At the rVV10 level, Sn3Si3C4Ge2 (P3m1) shows a volume of 17.6 Å³ per atom. According to SevenNet-0 (machine-learned potential), ScCoZn (Imma) (-1% biaxial strain in the (100) plane) has a volume of 15.0 Å³ per atom.